Q: What does PBE give for InTiO3 (space group Pm-3m)?
A: The ρ is 5.813 g/cm^3, the average nearest-neighbour interatomic distance is 2.122 Å, the a-axis lattice constant is 3.919 Å and the average distance from the In site to its 12 nearest neighbors is 2.771 Å.